{"formula": "Nb₂Rb₂P₂S₁₁", "sg": "P2₁/m", "xc": "r2SCAN+rVV10 shifted to the HSE06 gap", "calculated onset above band gap [eV]": 0.66, "onset of direct absorption at 10 per μm [eV]": 3.14, "direct absorption at 589 nm [per μm]": 0.00, "efficiency of an ideal solar cell 0.5 μm thick by direct absorption [%]": 8.4}
{"formula": "BaAs", "sg": "Immm", "xc": "r2SCAN+rVV10 shifted to the HSE06 gap", "calculated onset above band gap [eV]": 0.61, "onset of direct absorption at 10 per μm [eV]": 2.19, "direct absorption at 589 nm [per μm]": 9.2, "efficiency of an ideal solar cell 0.5 μm thick by direct absorption [%]": 14.5}
{"formula": "Hg₂AsCl₂", "sg": "C2/m", "xc": "r2SCAN+rVV10 shifted to the HSE06 gap", "calculated onset above band gap [eV]": 0.42, "onset of direct absorption at 10 per μm [eV]": 3.10, "direct absorption at 589 nm [per μm]": 0.00, "efficiency of an ideal solar cell 0.5 μm thick by direct absorption [%]": 7.6}
{"formula": "AuKCsP", "sg": "P2₁/m", "xc": "r2SCAN+rVV10 shifted to the HSE06 gap", "calculated onset above band gap [eV]": 0.32, "onset of direct absorption at 10 per μm [eV]": 2.38, "direct absorption at 589 nm [per μm]": 2.1, "efficiency of an ideal solar cell 0.5 μm thick by direct absorption [%]": 24.8}
{"formula": "Er₂DySmN₄", "sg": "P2/m", "xc": "r2SCAN shifted to the HSE06 gap", "remark": "4f levels left out", "calculated onset above band gap [eV]": 0.28, "onset of direct absorption at 10 per μm [eV]": 1.27, "direct absorption at 589 nm [per μm]": 21, "efficiency of an ideal solar cell 0.5 μm thick by direct absorption [%]": 22.1}
{"formula": "Pu₂YK₃S₆", "sg": "C2/m", "xc": "r2SCAN+rVV10 shifted to the HSE06 gap", "calculated onset above band gap [eV]": 0.05, "onset of direct absorption at 10 per μm [eV]": 3.42, "direct absorption at 589 nm [per μm]": 0.00, "efficiency of an ideal solar cell 0.5 μm thick by direct absorption [%]": 8.0}
{"formula": "Bi₂EuO₄I", "sg": "P4/mmm", "xc": "r2SCAN shifted to the HSE06 gap", "calculated onset above band gap [eV]": 0.07, "onset of direct absorption at 10 per μm [eV]": 3.66, "direct absorption at 589 nm [per μm]": 0.00, "efficiency of an ideal solar cell 0.5 μm thick by direct absorption [%]": 12.7}
{"formula": "PuLaKBr₆", "sg": "P-31c", "xc": "r2SCAN+rVV10 shifted to the HSE06 gap", "calculated onset above band gap [eV]": 0.01, "onset of direct absorption at 10 per μm [eV]": 1.59, "direct absorption at 589 nm [per μm]": 12, "efficiency of an ideal solar cell 0.5 μm thick by direct absorption [%]": 29.9}
{"formula": "monoclinic silver monoxide", "xc": "r2SCAN shifted to the HSE06 gap", "calculated onset above band gap [eV]": 0.22, "onset of direct absorption at 10 per μm [eV]": 1.10, "direct absorption at 589 nm [per μm]": 40, "efficiency of an ideal solar cell 0.5 μm thick by direct absorption [%]": 23.7}
{"formula": "AgSb₂", "sg": "P2₁/c", "xc": "r2SCAN+rVV10 shifted to the HSE06 gap", "calculated onset above band gap [eV]": 0.25, "onset of direct absorption at 10 per μm [eV]": 1.30, "direct absorption at 589 nm [per μm]": 45, "efficiency of an ideal solar cell 0.5 μm thick by direct absorption [%]": 21.4}
{"formula": "EuCs₃Sb₂O₆", "sg": "P-3m1", "xc": "r2SCAN shifted to the HSE06 gap", "calculated onset above band gap [eV]": 0.16, "onset of direct absorption at 10 per μm [eV]": 2.46, "direct absorption at 589 nm [per μm]": 0.00, "efficiency of an ideal solar cell 0.5 μm thick by direct absorption [%]": 11.8}
{"formula": "AuTlCl₂F₂", "sg": "C2/c", "xc": "r2SCAN+rVV10 shifted to the HSE06 gap", "calculated onset above band gap [eV]": 0.11, "onset of direct absorption at 10 per μm [eV]": 3.03, "direct absorption at 589 nm [per μm]": 0.00, "efficiency of an ideal solar cell 0.5 μm thick by direct absorption [%]": 10.4}
{"formula": "Nb2Co2AlSb", "sg": "I-42d", "xc": "r2SCAN shifted to the HSE06 gap", "calculated onset above band gap [eV]": 0.28, "onset of direct absorption at 10 per μm [eV]": 1.92, "direct absorption at 589 nm [per μm]": 18, "efficiency of an ideal solar cell 0.5 μm thick by direct absorption [%]": 26.6}
{"formula": "C₈H₇NO₄S", "sg": "P-1", "xc": "r2SCAN+rVV10 shifted to the HSE06 gap", "calculated onset above band gap [eV]": 0.05, "onset of direct absorption at 10 per μm [eV]": 2.81, "direct absorption at 589 nm [per μm]": 0.00, "efficiency of an ideal solar cell 0.5 μm thick by direct absorption [%]": 7.5}
{"formula": "Ta₄MnBa₃O₁₅", "sg": "P4/mbm", "xc": "r2SCAN+U shifted to the HSE06 gap", "calculated onset above band gap [eV]": 1.15, "onset of direct absorption at 10 per μm [eV]": 3.42, "direct absorption at 589 nm [per μm]": 0.00, "efficiency of an ideal solar cell 0.5 μm thick by direct absorption [%]": 3.0}
{"formula": "La2GeAt2", "sg": "R-3m", "xc": "r2SCAN shifted to the HSE06 gap + spin-orbit coupling", "calculated onset above band gap [eV]": 0.23, "onset of direct absorption at 10 per μm [eV]": 0.79, "direct absorption at 589 nm [per μm]": 20, "efficiency of an ideal solar cell 0.5 μm thick by direct absorption [%]": 9.9}
{"formula": "PuTm₂Rb₃S₆", "sg": "C2/m", "xc": "r2SCAN+rVV10 shifted to the HSE06 gap", "remark": "4f levels left out", "calculated onset above band gap [eV]": 0.47, "onset of direct absorption at 10 per μm [eV]": 4.60, "direct absorption at 589 nm [per μm]": 0.00, "efficiency of an ideal solar cell 0.5 μm thick by direct absorption [%]": 3.2}
{"formula": "Bi₂Te₇Cl₈", "sg": "P-1", "xc": "r2SCAN shifted to the HSE06 gap + spin-orbit coupling", "calculated onset above band gap [eV]": 0.00, "onset of direct absorption at 10 per μm [eV]": 1.97, "direct absorption at 589 nm [per μm]": 18, "efficiency of an ideal solar cell 0.5 μm thick by direct absorption [%]": 29.6}
{"formula": "Ni₂CoV₃P₆O₂₄", "sg": "P1", "xc": "r2SCAN+U shifted to the HSE06 gap", "calculated onset above band gap [eV]": 0.03, "onset of direct absorption at 10 per μm [eV]": 2.56, "direct absorption at 589 nm [per μm]": 0.51, "efficiency of an ideal solar cell 0.5 μm thick by direct absorption [%]": 18.1}
{"formula": "BiAgOS", "sg": "Pcca", "xc": "r2SCAN shifted to the HSE06 gap", "calculated onset above band gap [eV]": 0.58, "onset of direct absorption at 10 per μm [eV]": 2.95, "direct absorption at 589 nm [per μm]": 0.00, "efficiency of an ideal solar cell 0.5 μm thick by direct absorption [%]": 8.3}
{"formula": "Ba3Sr3As2P4", "sg": "P-62m", "xc": "r2SCAN+rVV10 shifted to the HSE06 gap", "calculated onset above band gap [eV]": 0.66, "onset of direct absorption at 10 per μm [eV]": 2.08, "direct absorption at 589 nm [per μm]": 11, "efficiency of an ideal solar cell 0.5 μm thick by direct absorption [%]": 17.6}
{"formula": "C₁₇H₁₅BrO₂", "sg": "P2₁", "xc": "r2SCAN+rVV10 shifted to the HSE06 gap", "calculated onset above band gap [eV]": 0.03, "onset of direct absorption at 10 per μm [eV]": 2.79, "direct absorption at 589 nm [per μm]": 0.00, "efficiency of an ideal solar cell 0.5 μm thick by direct absorption [%]": 7.0}
{"formula": "Fe₅Bi₄SrO₁₅", "sg": "P1", "xc": "r2SCAN+U shifted to the HSE06 gap", "calculated onset above band gap [eV]": 0.11, "onset of direct absorption at 10 per μm [eV]": 1.80, "direct absorption at 589 nm [per μm]": 8.5, "efficiency of an ideal solar cell 0.5 μm thick by direct absorption [%]": 29.0}
{"formula": "K₃BP₂", "sg": "C2/c", "xc": "r2SCAN+rVV10 shifted to the HSE06 gap", "calculated onset above band gap [eV]": 0.43, "onset of direct absorption at 10 per μm [eV]": 2.96, "direct absorption at 589 nm [per μm]": 0.00, "efficiency of an ideal solar cell 0.5 μm thick by direct absorption [%]": 5.8}